DFT results

## wurtzite AlN, Sc_Al–N_i, charge 0, spin 1/2, about Cs symmetry, nucleus: N with 4 Al at 1.87 to 1.91 Å, 3.01 Å from the atom with the most spin, mean of 2 alike
r2SCAN on HSE06 geometries results
¹⁴N nuclear quadrupole coupling constant: 0.26 MHz
integrated spin magnetization in the atom's Voronoi volume: 0.013 electrons

## wurtzite GaN, Zn_Ga–Zn_Ga, charge 0, spin 1, about Cs symmetry, nucleus: N with 3 Ga at 1.92 to 1.94 Å and 1 Zn at 2.02 Å, 3.21 Å from the atom with the most spin, mean of 2 alike
r2SCAN on HSE06 geometries results
remark: probably depends on the cell's size; the sign means little, as η is near 1
¹⁴N nuclear quadrupole coupling constant: 0.30 MHz

## zinc blende BN, C_B–C_N, charge +1, spin 1/2, about Cs symmetry, nucleus: N with 4 B at 1.55 to 1.59 Å, 2.52 Å from the atom with the most spin, mean of 2 alike
r2SCAN on HSE06 geometries results
¹⁴N nuclear quadrupole coupling constant: 0.33 MHz
integrated spin magnetization in the atom's Voronoi volume: 0.052 electrons